Q: What does DFT (LDA) give for CaO (+2% biaxial strain in the (110) plane)?
A: The strain energy Es is 8.560 meV/atom and the mean in-plane stress (negative in compression) is 5.075 GPa.

Q: What does optB88-vdW give for BaSrCa2S8 (space group P2)?
A: The directionally averaged hole effective mass (harmonic mean) is 0.667 m₀.

Task: estimate the DFT-PBEsol result for Cd2MnTe3 (space group P63mc) (remark: not the ground state).
Answer: V/N 33 Å3/atom

Task: estimate the DFT-PBEsol result for orthorhombic AlZn2Y (space group Amm2, #38).
Answer: lowest ω_opt(Γ) (< 0 if imaginary) 86.27 cm^-1, electron-phonon coupling parameter 0.313 and conduction-electron mean free path at 300 K 7.441 nm

Q: What does MACE-MPA-0 (machine-learned potential) give for cubic In3Co5 (space group Im-3m, #229)?
A: The incompressibility is 141 GPa.

Q: What does DFT (LDA) give for V8Pd (space group I4/mmm) (remark: doubtful: it includes the strain energy of another functional's geometry)?
A: The enthalpy of formation is -0.1 eV per atom.

Q: What does DFT-PBEsol give for monoclinic SnAu2MgSe3Te (space group Cm, #8)?
A: The lowest ω_opt(Γ) (< 0 if imaginary) is -42.04 cm^-1.

Q: What does rigid-ion Morse (force field) give for LiNbO3-type ZnGeO3 (space group R3c) (-1% uniaxial strain along [11-20])?
A: The strain energy Es is 0.970 meV/atom and the σ (uniaxial, tension positive) is -3.311 GPa.

Q: What does DFT-r2SCAN give for Cd2Pb2SSe3 (space group P3m1)?
A: The V/N is 32 Å3/atom.

Task: estimate the SevenNet-l3i5 (machine-learned potential) result for CaMn2P2 (space group P-3m1) (-1.5% uniaxial strain along [0001]) (remark: without LO-TO splitting).
Answer: top zone-centre optical mode 355 cm^-1

Task: estimate the DFT-r2SCAN result for orthorhombic InLiSSe (space group I212121, #24) (+3% uniaxial strain along [100]).
Answer: strain energy Es 1.756 meV/atom and σ (uniaxial, tension positive) 0.797 GPa

Q: What does r²SCAN0+SOC give for tetragonal Hg3PbS4 (space group I-42m, #121)?
A: The calculated E_gap is 2.4 eV.

Task: estimate the DFT-PBEsol result for orthorhombic ZrMnAg2Se4 (space group Fmm2, #42).
Answer: directionally averaged hole effective mass (harmonic mean) 0.733 m₀, G_VRH 6.82 GPa, E_Hill 19.67 GPa, highest phonon frequency at q = 0 for the cell used in the calculation 259.1 cm^-1, largest on-site spin moment 4.119 Bohr magnetons and ν_VRH 0.441

Task: estimate the DFT-PBEsol result for monoclinic BaAs2 (space group P21/m, #11).
Answer: lowest ω_opt(Γ) (< 0 if imaginary) 58.38 cm^-1

Task: estimate the revTPSS result for trigonal Mo2W3NbC3 (space group P3m1, #156).
Answer: calculated E_gap 0.0 eV

Q: What does DFT (LDA) give for orthorhombic PtPd2MnO6 (space group Cmmm, #65)?
A: The near-Fermi-level density of states (DOS, window half-width ≈ 0.2 eV) is 0.413 states/eV per atom, the spin polarisation near the Fermi level is -26.04 % and the largest on-site spin moment is 3.941 Bohr magnetons.